Relaxed structures from a DFT study of a regular Si-O bond near the interface of HfO2/SiO2 on Si(110)

They can include metastable forms and reference structures, such as a clean host or a free molecule. Learned potentials proposed many of the starting structures, and made any amorphous part.

A reaction's end (FH5Hf34O130Si122), relaxed in r2SCAN:
292
Lattice="10.8885 0 0 0 11.549 0 -0.6497 0.8591 35.8661" pbc="T T T"
Si 2.36 5.86 0.168
Si 7.981 6.011 0.238
Si 6.661 7.982 0.245
Si 2.509 9.874 0.247
Si 6.719 3.969 0.32
Si 1.145 7.92 0.312
Si 7.858 10.04 0.332
Si 2.543 2.143 0.445
Si 6.453 0.38 0.517
Si 8.058 2.054 0.503
Si 1.06 3.948 0.517
Si 1.192 0.232 0.563
Si 3.877 5.974 2.077
Si 5.306 4.08 2.249
Si 9.287 5.991 2.245
Si 5.254 7.92 2.171
Si 3.836 9.814 2.226
Si 10.676 7.927 2.269
Si 9.282 9.864 2.262
Si 5.128 0.22 2.391
Si 9.387 2.108 2.406
Si 3.879 2.194 2.361
Si 10.646 4.066 2.425
Si 10.72 0.182 2.458
Si 2.537 6.002 4.108
Si 6.562 7.909 4.149
Si 6.582 0.201 4.232
Si 7.929 2.132 4.243
Si 6.604 4.085 4.205
Si 7.951 6.01 4.182
Si 1.132 7.907 4.202
Si 2.51 9.811 4.201
Si 7.937 9.826 4.199
Si 1.188 0.202 4.328
Si 2.488 2.173 4.26
Si 1.15 4.104 4.291
Si 5.222 0.216 6.142
Si 5.228 4.078 6.115
Si 3.858 5.999 6.089
Si 9.292 6.006 6.118
Si 5.223 7.915 6.087
Si 10.668 7.916 6.134
Si 3.872 9.835 6.134
Si 9.291 9.833 6.14
Si 10.657 0.212 6.194
Si 9.3 2.146 6.169
Si 3.873 2.151 6.155
Si 10.655 4.084 6.198
Si 6.572 4.071 8.045
Si 2.492 5.994 8.044
Si 7.921 6.008 8.026
Si 1.151 7.931 8.043
Si 6.546 7.92 8.023
Si 1.144 0.216 8.093
Si 6.563 0.222 8.068
Si 2.501 2.144 8.075
Si 7.94 2.146 8.102
Si 1.143 4.067 8.114
Si 2.506 9.847 8.072
Si 7.922 9.838 8.072
Si 5.177 4.071 9.944
Si 9.364 6.023 9.876
Si 5.147 7.913 9.923
Si 9.346 2.147 10.016
Si 3.806 2.152 10.033
Si 10.668 4.096 10.044
Si 3.808 5.97 10.011
Si 10.695 7.946 9.963
Si 9.303 9.848 9.992
Si 5.175 11.76 9.971
Si 10.67 11.757 10.003
Si 3.805 9.85 10.053
Si 6.705 4.108 11.714
Si 8.008 6.024 11.737
Si 6.619 7.888 11.719
Si 6.578 11.764 11.834
Si 7.888 2.136 11.861
Si 2.329 2.215 11.911
Si 1.176 7.886 11.882
Si 7.951 9.809 11.928
Si 2.49 5.971 12.009
Si 1.087 11.774 11.955
Si 0.962 4.102 12.098
Si 2.463 9.856 12.05
Si 5.332 4.173 13.519
Si 5.105 0.474 13.612
Si 3.819 2.412 13.644
Si 5.377 8.035 13.652
Si 10.378 11.777 13.671
Si 9.159 5.995 13.757
Si 4.033 6.068 13.829
Si -0.143 7.716 13.779
Si 9.416 9.635 13.827
Si 4.098 9.939 13.785
Si 8.93 2.014 13.953
Si 10.337 4.004 14.054
H 5.863 0.707 14.845
F 2.367 0.451 14.938
H 8.181 6.196 14.864
O 6.426 8.35 14.88
O 0.099 0.68 15.241
O 3.31 2.895 15.171
O 5.67 4.038 15.18
O 0.774 7.524 15.17
O 8.776 9.376 15.329
O 8.166 1.523 15.379
O 3.544 5.567 15.357
O 3.986 9.642 15.411
O 0.214 4.215 15.524
O 0.922 10.002 15.784
H 10.267 0.815 15.88
Si 4.165 4.119 15.882
Si 7.274 9.232 15.929
O 6.831 10.789 16.129
Si 1.491 11.481 16.2
Si 1.071 8.521 16.406
Si 7.571 0.608 16.622
Si 3.535 9.723 16.945
Si -0.076 4.41 17.093
O 2.53 8.43 17.115
O 2.796 11.12 17.154
O 7.183 8.448 17.317
O 9.443 5.251 17.356
O 0.69 0.599 17.461
O 6.501 1.424 17.541
O 4.15 3.961 17.469
O -0.03 8.351 17.571
O 8.806 11.728 17.598
O -0.291 2.964 17.775
O 1.099 5.194 17.888
O 4.653 9.691 18.125
Si 0.59 1.817 18.468
O 7.113 5.893 18.634
Si 8.705 5.75 18.685
O 9.071 7.344 19.044
Si 6.549 1.812 19.125
O 2.023 2.306 19.054
Si -0.343 8.084 19.114
Hf 6.902 7.938 19.167
O 7.358 3.173 19.332
Hf 3.707 3.721 19.376
Si 1.292 5.549 19.487
Hf 9.182 11.182 19.477
O 4.832 7.819 19.744
Si 4.289 9.391 19.693
O -0.118 1.147 19.8
O 5.06 2.057 19.797
O 2.867 5.55 19.769
O 0.672 7.029 19.783
O 7.785 9.644 19.817
O 7.317 0.62 19.963
O 10.427 9.472 19.95
O 9.043 5.014 20.089
O 2.801 9.753 20.146
O 0.596 4.409 20.397
O 5.077 4.79 20.54
Hf 7.061 4.554 20.73
O 5.305 10.067 20.753
O 6.802 6.714 21.019
Hf 1.685 1.48 21.12
O 3.063 2.974 21.188
Hf 4.595 6.632 21.49
O 9.091 11.285 21.517
Hf 6.979 10.75 21.587
O 3.251 12.024 21.814
Hf 10.17 4.654 21.901
Hf 4.661 2.102 22.008
O 0.796 11.193 22.007
O 6.463 3.057 22.065
O 9.639 7.426 22.062
O 3.177 7.955 22.063
Hf 10.067 9.421 22.195
Hf 2.561 9.99 22.153
O 8.156 5.012 22.541
O 7.865 9.186 22.544
O 5.737 11.992 22.623
O 9.517 2.86 22.665
O 3.456 5.561 22.831
Hf 7.832 7.119 22.802
O 1.078 2.169 22.865
O 1.012 8.769 22.934
O 0.6 5.536 22.967
O 5.701 7.387 23.129
Hf 10.2 0.865 23.228
Hf 1.848 6.971 23.466
Hf 7.661 2.911 23.744
O 3.814 2.875 23.761
O 3.862 10.019 23.769
O 8.31 0.978 23.908
O 9.829 10.462 23.868
O 6.035 4.69 24.442
Hf 4.067 4.809 24.56
Hf 4.946 8.486 24.633
O 6.372 10.116 24.62
Hf 5.053 11.667 24.584
O 6.112 1.879 24.779
Hf 1.968 2.274 24.772
O 8.401 6.763 24.759
O 3.39 7.137 24.856
O 0.246 1.107 25.018
O 3.203 0.745 25.277
O 2.12 4.263 25.293
O 0.729 6.796 25.364
Hf 8.356 10.53 25.411
O 8.02 3.524 25.645
Hf 7.21 5.455 26.005
O 5.918 7.078 26.013
O 9.844 9.255 26.032
Hf 9.857 7.363 26.131
O 8.911 12.023 26.506
O 4.582 9.245 26.607
O 5.373 11.808 26.647
Hf 6.5 2.348 26.729
O 3.928 5.415 26.66
Hf 1.785 5.669 26.82
O 1.645 2.024 26.897
O 7.443 9.762 27.051
Hf -0.057 12.047 27.059
O 4.442 2.56 27.165
O 8.632 6.145 27.33
Hf 3.317 0.777 27.418
O 6.269 4.287 27.379
O 1.786 10.828 27.393
Hf 4.504 7.34 27.465
O 0.182 4.646 27.576
O 2.494 7.55 27.618
Hf 5.823 10.19 27.929
O -0.065 7.388 27.991
Hf 1.156 9.037 28.268
Hf 4.444 4.169 28.41
O -0.385 1.735 28.497
O 6.824 1.73 28.548
O 2.501 4.538 28.482
O -0.474 10.439 28.485
Hf 1.077 3.029 28.71
Hf 9.805 5.658 28.977
O 4.935 6.05 29.03
O 5.408 8.496 28.952
O 4.36 11.426 29.018
O 2.673 1.807 29.266
O 8.021 11.31 29.575
O 8.278 4.618 29.73
Si 9.474 10.62 29.802
Si 7.321 1.178 29.967
O 0.22 4.322 30.14
O 1.741 8.971 30.089
O 4.707 3.277 30.303
O 9.092 9.153 30.259
Hf 4.132 1.122 30.599
O 8.372 2.185 30.642
O 9.775 6.753 30.631
Hf 5.365 7.197 30.646
O 6.061 0.907 30.934
O -0.538 11.437 30.881
Si 8.185 3.739 31.076
O 7.232 7.455 31.084
Si 8.781 7.884 31.185
O 3.995 8.383 31.376
Si 2.401 8.472 31.5
O 0.412 2.281 31.635
Si 0.06 3.873 31.709
Si 5.194 4.027 31.707
O 4.815 5.571 31.711
O 6.794 3.89 31.879
O 1.796 7.02 31.894
Si -0.256 0.868 32.119
O 9.4 4.082 32.117
O 3.277 11.759 32.117
O 1.104 4.639 32.675
O 9.03 8.371 32.71
O 2.002 9.482 32.687
O 4.412 3.074 32.793
O 9.255 1.105 32.928
Si 2.262 11.012 33.135
O 0.827 11.747 33.098
Si 1.276 6.187 33.168
O -0.196 6.624 33.649
Si 9.569 7.696 34.054
Si 4.317 3.05 34.423
Si 8.923 1.152 34.498
O 2.254 6.414 34.465
O 2.725 10.956 34.703
O 8.382 6.92 34.834
O 8.099 2.494 34.906
O 2.771 3.065 34.901
O 5.076 4.406 34.92
H 5.106 8.825 34.922
O 8.137 11.332 34.892
O 4.994 1.684 34.99
O 10.235 8.846 34.981
O -0.552 1.258 35.236
H -0.539 4.636 35.248

A reaction's end (FH5Hf34O130Si122), relaxed in r2SCAN:
292
Lattice="10.8885 0 0 0 11.549 0 -0.6497 0.8591 35.8661" pbc="T T T"
Si 2.396 5.86 0.155
Si 6.703 7.979 0.241
Si 2.539 9.871 0.24
Si 6.751 3.965 0.321
Si 8.012 6.003 0.254
Si 1.175 7.917 0.306
Si 7.899 10.039 0.319
Si 2.577 2.143 0.446
Si 1.223 0.234 0.541
Si 6.491 0.378 0.502
Si 8.095 2.053 0.492
Si 1.098 3.95 0.515
Si 3.921 5.972 2.065
Si 5.299 7.917 2.167
Si 3.88 9.811 2.212
Si 5.349 4.078 2.252
Si 9.326 5.987 2.253
Si 10.716 7.922 2.268
Si 9.322 9.859 2.251
Si 5.174 0.216 2.379
Si 10.757 0.179 2.433
Si 9.427 2.108 2.395
Si 3.925 2.191 2.352
Si 10.686 4.065 2.424
Si 2.585 5.998 4.097
Si 6.609 7.905 4.148
Si 6.633 0.199 4.219
Si 7.979 2.132 4.24
Si 2.535 2.172 4.244
Si 6.653 4.084 4.21
Si 8 6.008 4.193
Si 1.182 7.903 4.194
Si 2.56 9.807 4.186
Si 7.987 9.82 4.193
Si 1.239 0.199 4.288
Si 1.198 4.102 4.286
Si 5.271 0.216 6.123
Si 10.715 0.209 6.148
Si 3.925 2.154 6.134
Si 5.28 4.08 6.122
Si 3.906 5.995 6.08
Si 9.351 6.005 6.125
Si 5.273 7.908 6.087
Si 10.735 7.909 6.136
Si 3.926 9.83 6.116
Si 9.353 9.826 6.127
Si 9.361 2.147 6.163
Si 10.716 4.086 6.202
Si 1.216 0.214 8.024
Si 6.628 0.224 8.036
Si 7.985 6.006 8.035
Si 6.604 7.909 8.023
Si 7.97 9.829 8.047
Si 2.562 2.154 8.051
Si 7.996 2.152 8.094
Si 1.198 4.074 8.127
Si 6.632 4.073 8.053
Si 2.573 5.984 8.056
Si 1.22 7.923 8.053
Si 2.575 9.842 8.057
Si 9.402 6.027 9.909
Si 5.262 11.775 9.941
Si 10.688 11.755 9.869
Si 3.888 2.158 9.992
Si 9.396 2.151 10.011
Si 5.306 4.047 10.002
Si 3.913 5.954 10.022
Si -0.145 7.949 9.964
Si 5.243 7.909 9.951
Si 3.906 9.849 10.021
Si 9.339 9.844 9.965
Si -0.171 4.101 10.065
Si 1.123 11.753 11.75
Si 2.366 2.188 11.818
Si 6.844 4.041 11.818
Si 8.065 6.022 11.799
Si 6.682 7.914 11.796
Si 6.643 11.805 11.82
Si 1.241 7.905 11.873
Si 8.015 9.857 11.927
Si 8.107 2.075 11.986
Si 2.538 5.974 11.973
Si 2.535 9.882 11.973
Si 1.033 4.094 12.117
Si 5.343 4.154 13.53
Si 5.166 0.521 13.603
Si 3.796 2.413 13.582
Si 5.349 8.077 13.693
Si -0.105 11.693 13.714
Si 9.268 5.995 13.796
Si 4.052 6.08 13.791
Si -0.096 7.78 13.771
Si 9.472 9.693 13.826
Si 4.093 10.018 13.776
Si 9.268 1.898 14.107
Si 10.46 4.004 14.152
H 6.077 0.771 14.717
O 1.236 11.769 14.727
H 8.287 6.22 14.897
O 3.127 2.965 15.018
O 6.292 8.358 15.012
O 5.552 3.978 15.208
O 0.801 7.75 15.181
O 3.486 5.597 15.295
O 8.713 9.339 15.258
O 8.324 1.472 15.43
O 3.8 9.873 15.397
O 0.255 4.244 15.666
Si 4.012 4.114 15.817
Si 7.253 9.245 15.949
O 6.85 10.818 16.135
Si 1.149 11.455 16.304
O 0.327 10.062 16.402
F 4.389 1.227 16.549
Si 7.705 0.562 16.633
Si 0.909 8.555 16.569
H 5.261 1.34 16.911
Si 3.39 9.908 16.937
O 0.405 1.123 17.002
O 2.427 8.602 17.134
O 2.491 11.232 17.149
Si -0.128 4.497 17.205
O 3.964 3.991 17.409
O 9.406 5.384 17.363
O 7.204 8.514 17.375
O 6.64 1.439 17.552
O -0.01 7.934 17.719
O 8.831 11.593 17.664
O 10.41 3.162 18.044
O 1.063 5.235 18.025
O 4.516 9.903 18.104
Si 0.465 1.912 18.392
Si 8.652 5.753 18.721
O 7.06 5.877 18.654
O 1.933 2.295 18.984
Si 6.578 1.808 19.162
O 8.988 7.328 19.18
Hf 6.863 7.931 19.196
Hf 3.663 3.706 19.325
Si 10.502 7.966 19.267
O 7.381 3.162 19.38
Hf 9.159 11.093 19.527
Si 1.254 5.507 19.632
O -0.106 1.003 19.651
O 5.046 2.062 19.724
O 4.784 7.893 19.674
Si 4.237 9.471 19.663
O 2.841 5.554 19.865
O 7.739 9.602 19.923
O 7.292 0.595 19.994
O 0.58 6.937 20.048
O 10.413 9.416 19.986
O 9.016 4.997 20.108
O 2.74 9.779 20.135
O 0.589 4.315 20.498
O 5.038 4.77 20.485
Hf 7.012 4.558 20.746
O 5.251 10.115 20.745
O 6.713 6.714 21.028
Hf 1.617 1.464 21.058
O 3.01 2.945 21.115
Hf 4.491 6.623 21.417
Hf 6.926 10.75 21.634
O 9.054 11.272 21.555
O 3.183 12.025 21.776
Hf 10.107 4.645 21.936
Hf 4.592 2.103 21.983
O 3.094 7.951 22.023
O 0.733 11.193 21.993
O 6.394 3.055 22.064
O 9.552 7.437 22.113
Hf 2.493 9.992 22.14
Hf 10.008 9.419 22.26
O 8.081 5.014 22.545
O 7.809 9.206 22.643
O 5.658 12.004 22.625
O 9.451 2.864 22.696
O 1.025 2.159 22.819
O 3.41 5.559 22.799
Hf 7.74 7.116 22.831
O 0.532 5.533 23.001
O 0.959 8.774 22.959
O 5.609 7.392 23.108
Hf 10.15 0.873 23.229
Hf 1.791 6.968 23.457
O 3.764 2.879 23.719
Hf 7.584 2.898 23.754
O 3.786 10.014 23.756
O 8.23 0.955 23.873
O 9.822 10.491 23.914
O 5.986 4.67 24.452
Hf 4.022 4.827 24.539
Hf 4.88 8.487 24.622
O 6.281 10.125 24.624
Hf 4.963 11.675 24.575
Hf 1.907 2.293 24.738
O 6.056 1.864 24.798
O 8.343 6.703 24.763
O 3.337 7.11 24.838
O 0.185 1.16 25.01
O 3.121 0.765 25.252
O 2.087 4.273 25.268
O 0.691 6.805 25.364
Hf 8.274 10.536 25.398
O 7.964 3.506 25.652
Hf 7.154 5.435 26.024
O 5.872 7.078 26
O 9.689 9.196 25.998
Hf 9.8 7.322 26.128
O 8.874 12.029 26.474
O 3.899 5.408 26.65
O 4.51 9.232 26.598
O 5.253 11.802 26.634
Hf 6.449 2.33 26.744
Hf 1.754 5.673 26.804
O 1.598 2.05 26.884
Hf -0.109 12.072 27.046
O 7.366 9.847 27.07
O 4.402 2.564 27.177
O 8.577 6.133 27.343
Hf 3.25 0.794 27.41
O 6.241 4.26 27.415
O 1.738 10.837 27.37
Hf 4.464 7.335 27.46
O 0.143 4.669 27.564
O 2.449 7.543 27.606
Hf 5.724 10.207 27.923
O -0.124 7.413 27.993
Hf 1.122 9.04 28.261
Hf 4.398 4.175 28.417
O 6.804 1.608 28.519
O -0.435 1.757 28.484
O 2.458 4.557 28.477
O -0.506 10.453 28.455
Hf 1.037 3.043 28.7
O 5.356 8.499 28.938
Hf 9.773 5.669 28.986
O 4.908 6.053 29.026
O 4.289 11.436 29.018
O 2.633 1.836 29.261
O 8.252 4.62 29.732
O 8.031 11.276 29.667
Si 9.503 10.626 29.817
Si 7.304 1.144 29.971
O 0.193 4.335 30.131
O 1.74 8.977 30.071
O 4.695 3.288 30.301
O 9.216 9.145 30.295
Hf 4.103 1.139 30.593
O 8.338 2.185 30.618
Hf 5.359 7.212 30.634
O 9.751 6.727 30.661
O 6.027 0.903 30.925
O -0.474 11.462 30.853
O 7.228 7.526 31.033
Si 8.171 3.733 31.073
Si 8.789 7.893 31.197
O 3.994 8.396 31.37
Si 2.398 8.479 31.484
O 0.43 2.297 31.621
Si 0.054 3.882 31.701
Si 5.192 4.037 31.705
O 4.828 5.585 31.705
O 6.788 3.888 31.887
O 1.801 7.023 31.873
Si -0.227 0.88 32.108
O 9.392 4.065 32.112
O 3.278 11.76 32.109
O 1.105 4.647 32.658
O 8.997 8.356 32.734
O 1.99 9.487 32.669
O 4.411 3.086 32.79
O 9.274 1.104 32.905
Si 2.27 11.011 33.13
O 0.845 11.762 33.099
Si 1.289 6.193 33.153
O -0.178 6.635 33.636
Si 9.584 7.692 34.064
Si 4.342 3.053 34.422
O 2.275 6.416 34.445
Si 8.957 1.157 34.48
O 2.748 10.943 34.689
O 8.13 2.496 34.891
O 2.797 3.066 34.898
O 5.104 4.407 34.92
O 8.423 6.894 34.858
H 5.145 8.813 34.92
O 8.181 11.333 34.882
O 5.026 1.686 34.978
O -0.631 8.845 34.98
O -0.512 1.277 35.206
H -0.499 4.635 35.244

A reaction's end (FH5Hf34O130Si122), relaxed in r2SCAN:
292
Lattice="10.8885 0 0 0 11.549 0 -0.6497 0.8591 35.8661" pbc="T T T"
Si 2.36 5.867 0.164
Si 7.98 6.018 0.238
Si 6.662 7.989 0.241
Si 2.51 9.882 0.243
Si 6.72 3.976 0.316
Si 1.146 7.927 0.308
Si 7.859 10.047 0.329
Si 2.544 2.152 0.44
Si 1.192 0.242 0.544
Si 6.455 0.388 0.516
Si 8.059 2.061 0.493
Si 1.059 3.956 0.517
Si 3.878 5.983 2.073
Si 5.31 4.091 2.246
Si 9.286 6.001 2.245
Si 5.255 7.93 2.168
Si 3.838 9.824 2.223
Si 10.676 7.936 2.266
Si 9.279 9.872 2.259
Si 5.132 0.23 2.392
Si 10.717 0.191 2.433
Si 9.385 2.119 2.4
Si 3.884 2.205 2.351
Si 10.643 4.076 2.423
Si 2.536 6.013 4.104
Si 6.56 7.919 4.148
Si 6.583 0.213 4.237
Si 7.93 2.145 4.241
Si 2.488 2.186 4.243
Si 6.606 4.099 4.204
Si 7.953 6.023 4.184
Si 1.133 7.919 4.197
Si 2.512 9.822 4.197
Si 7.936 9.835 4.198
Si 1.19 0.214 4.293
Si 1.149 4.116 4.288
Si 5.219 0.231 6.146
Si 10.658 0.225 6.148
Si 3.874 2.17 6.136
Si 5.228 4.096 6.113
Si 3.853 6.012 6.087
Si 9.295 6.023 6.12
Si 5.219 7.926 6.085
Si 10.677 7.928 6.135
Si 3.872 9.847 6.135
Si 9.294 9.844 6.135
Si 9.303 2.161 6.166
Si 10.658 4.101 6.199
Si 1.154 0.231 8.023
Si 2.501 2.167 8.048
Si 6.573 4.09 8.044
Si 7.921 6.027 8.027
Si 1.157 7.947 8.05
Si 6.539 7.933 8.023
Si 6.562 0.238 8.073
Si 7.936 2.164 8.098
Si 1.14 4.09 8.121
Si 2.506 6.008 8.057
Si 7.912 9.848 8.061
Si 2.515 9.863 8.079
Si 9.348 6.053 9.89
Si 5.165 7.939 9.943
Si 10.638 11.768 9.876
Si 3.816 2.168 9.995
Si 9.335 2.164 10.014
Si 5.21 4.075 9.966
Si 10.651 4.121 10.049
Si 3.836 5.982 10.025
Si 10.69 7.972 9.964
Si 9.281 9.864 9.98
Si 5.191 11.783 9.99
Si 3.818 9.871 10.071
Si 6.748 4.094 11.75
Si 2.289 2.209 11.818
Si 7.988 6.052 11.756
Si 6.618 7.948 11.767
Si 1.051 11.756 11.78
Si 7.967 2.124 11.937
Si 1.18 7.911 11.877
Si 6.564 11.81 11.886
Si 2.489 5.992 12.001
Si 7.968 9.876 11.955
Si 0.959 4.118 12.096
Si 2.471 9.883 12.07
Si 3.773 2.473 13.54
Si 5.312 4.211 13.505
Si 10.531 11.776 13.638
Si 5.075 0.543 13.672
Si 5.346 8.102 13.698
Si 9.155 6.004 13.764
Si 4.022 6.124 13.822
Si -0.163 7.736 13.758
Si 9.455 9.684 13.855
Si 4.062 10.012 13.901
Si 9.045 1.969 14.053
Si 10.349 4.017 14.086
O 0.9 0.663 14.746
H 1.216 1.577 14.661
H 5.816 0.864 14.895
H 8.185 6.213 14.876
O 6.397 8.358 14.936
O 3.125 3.045 14.988
O 5.557 4.002 15.17
O 0.712 7.554 15.166
O 3.516 5.644 15.347
O 8.784 9.372 15.33
O 8.178 1.536 15.41
O 3.91 9.806 15.542
O 0.214 4.189 15.568
F 2.953 0.677 15.744
O 0.991 10.057 15.736
Si 4.037 4.147 15.829
Si 7.283 9.252 15.945
O 6.839 10.811 16.084
Si 1.63 11.485 16.305
Si 1.054 8.555 16.383
Si 7.599 0.599 16.632
O 2.52 8.274 17.037
O 0.619 0.87 17.141
Si -0.103 4.436 17.128
Si 3.449 9.626 17.074
O 9.429 5.31 17.334
O 7.208 8.495 17.347
O 3.999 3.915 17.406
O 6.519 1.405 17.55
O -0.037 8.463 17.57
O 2.479 10.812 17.567
O 8.787 11.663 17.631
O 10.516 3.057 17.916
O 1.09 5.227 17.885
O 4.64 9.625 18.175
Si 0.55 1.834 18.399
O 7.108 5.903 18.626
Si 8.701 5.767 18.683
O 1.988 2.281 19.021
O 9.08 7.356 19.04
Si 6.547 1.79 19.131
Si -0.34 8.11 19.102
Hf 6.892 7.932 19.18
O 7.361 3.15 19.341
Hf 3.68 3.704 19.35
Si 1.301 5.58 19.479
Hf 9.154 11.15 19.495
O -0.09 1.029 19.692
O 5.046 2.051 19.771
O 2.877 5.548 19.755
O 0.7 7.072 19.752
O 4.834 7.786 19.784
Si 4.289 9.354 19.757
O 7.761 9.614 19.881
O 7.289 0.597 19.991
O 10.409 9.467 19.979
O 9.032 5.016 20.08
O 2.794 9.689 20.192
O 0.598 4.462 20.404
O 5.07 4.763 20.526
Hf 7.056 4.534 20.728
O 5.297 10.039 20.811
O 6.804 6.691 21.028
Hf 1.674 1.425 21.073
O 3.034 2.945 21.149
Hf 4.598 6.597 21.51
O 9.084 11.278 21.538
Hf 6.978 10.736 21.636
O 3.242 11.996 21.782
Hf 10.165 4.664 21.902
Hf 4.642 2.092 21.981
O 0.784 11.162 21.998
O 6.448 3.042 22.062
O 9.641 7.39 22.063
O 3.186 7.927 22.103
Hf 10.065 9.398 22.208
Hf 2.548 9.964 22.178
O 8.145 4.989 22.543
O 7.886 9.168 22.589
O 5.713 11.996 22.624
O 9.516 2.854 22.652
O 1.077 2.127 22.827
O 3.452 5.527 22.84
Hf 7.833 7.094 22.811
O 0.595 5.508 22.997
O 1.004 8.739 22.952
O 5.706 7.362 23.141
Hf 10.194 0.854 23.214
Hf 1.847 6.943 23.485
O 3.808 2.852 23.739
Hf 7.655 2.902 23.737
O 3.846 10.01 23.785
O 8.295 0.962 23.885
O 9.847 10.461 23.878
O 6.037 4.665 24.446
Hf 4.07 4.779 24.564
Hf 4.938 8.473 24.631
O 6.359 10.115 24.598
Hf 5.033 11.668 24.579
Hf 1.951 2.264 24.748
O 6.113 1.866 24.788
O 8.409 6.72 24.762
O 3.394 7.11 24.87
O 0.23 1.118 25.009
O 3.182 0.742 25.265
O 2.122 4.246 25.288
O 0.734 6.786 25.377
Hf 8.344 10.521 25.394
O 8.023 3.505 25.644
Hf 7.211 5.434 26.011
O 5.924 7.063 26.012
O 9.806 9.224 26.019
Hf 9.853 7.338 26.138
O 8.905 12.015 26.489
O 4.576 9.225 26.599
O 5.341 11.789 26.639
Hf 6.507 2.329 26.73
O 3.936 5.391 26.66
Hf 1.794 5.653 26.819
O 1.637 2.019 26.889
O 7.425 9.775 27.041
Hf -0.066 12.046 27.048
O 4.444 2.548 27.163
O 8.627 6.13 27.34
Hf 3.304 0.772 27.41
O 6.279 4.262 27.39
O 1.779 10.819 27.381
Hf 4.506 7.322 27.459
O 0.183 4.645 27.576
O 2.492 7.532 27.622
Hf 5.804 10.184 27.922
O -0.077 7.391 28.002
Hf 1.157 9.027 28.266
Hf 4.446 4.153 28.41
O -0.395 1.731 28.488
O 6.817 1.672 28.54
O 2.503 4.526 28.483
O -0.474 10.435 28.471
Hf 1.073 3.02 28.702
O 5.4 8.485 28.944
Hf 9.806 5.651 28.985
O 4.943 6.036 29.025
O 4.343 11.414 29.013
O 2.667 1.801 29.261
O 8.026 11.281 29.601
O 8.279 4.606 29.731
Si 9.489 10.609 29.799
Si 7.318 1.15 29.969
O 0.22 4.309 30.14
O 1.746 8.969 30.087
O 4.71 3.263 30.302
O 9.144 9.134 30.258
Hf 4.127 1.11 30.592
O 8.364 2.17 30.631
Hf 5.37 7.19 30.637
O 9.775 6.729 30.65
O 6.054 0.887 30.935
O -0.519 11.436 30.869
Si 8.184 3.723 31.073
O 7.237 7.468 31.065
Si 8.79 7.877 31.185
O 4 8.372 31.371
Si 2.406 8.464 31.495
O 0.421 2.273 31.643
Si 0.061 3.863 31.709
Si 5.198 4.018 31.703
O 4.826 5.564 31.703
O 6.796 3.875 31.88
O 1.797 7.014 31.888
Si -0.251 0.859 32.116
O 9.399 4.061 32.116
O 3.272 11.754 32.113
O 1.099 4.637 32.676
O 9.021 8.369 32.712
O 2.012 9.471 32.688
O 4.411 3.075 32.793
O 9.252 1.092 32.915
Si 2.263 11.003 33.133
O 0.824 11.729 33.098
Si 1.275 6.186 33.164
O -0.195 6.628 33.647
Si 9.57 7.699 34.054
Si 4.314 3.057 34.422
Si 8.927 1.157 34.486
O 2.253 6.415 34.462
O 2.729 10.954 34.7
O 8.387 6.921 34.84
O 8.098 2.497 34.896
O 2.767 3.076 34.895
O 5.072 4.413 34.919
H 5.104 8.831 34.92
O 8.148 11.338 34.896
O 4.988 1.692 34.994
O 10.236 8.851 34.977
O -0.541 1.281 35.209
H -0.54 4.643 35.248
